When one Pt atom dissolved in the fluorosilicate dielectric (SiOF) with 7% F (charge +1, mean over cells' lowest sites) is calculated with r2SCAN (remark: this method missed its lab check; the glass is a bond-switching model), the distance between Pt and the closest atom is 2.11 angstrom.
We ran rev-vdW-DF2//r²SCAN+rVV10 on the reaction SiH3CH3(g) → SiH2CH3* + H* (dissociative adsorption) at the two atoms of one dimer (bare Ge and bare Ge) on clean Si(001)-2×1, with its top two layers of Ge (2.36 nm² cell) (remark: not checked against measurements) and found that its adsorption energy prior to reaction, negative for binding is -0.39 eV and its E(product) − E(separated reactants) is -1.22 eV.
When a suspended (0001)-oriented film, 1.48 nm in thickness, of VSi2 (P6222) (7 atomic layers) is calculated with PBEsol on rescaled r²SCAN geometries (remark: not checked against measurements), the energy per atom relative to the bulk crystal at 0 K is 0.252 eV per atom and the effective surface energy γ_eff at 0 K (excess energy per nominal area) is 2.39 J/m2.
We ran r²SCAN+rVV10//rev-vdW-DF2 on SiH2Cl* on Si-terminated tetragonal MoSi2(112) with Cl* preadsorbed at 8.1 nm⁻² (1.24 nm² cell) (remark: the same calculation in rev-vdW-DF2 missed its lab check on clean surfaces; the surface itself rearranges; the layer rearranges into a higher form than its reference, and a lower one may exist; the layer has a lower arrangement that the search missed; may include a further rebuilding of the surface) and found that its E_f [SiH4(g)/HCl(g)/H2(g) reference] is -0.50 eV.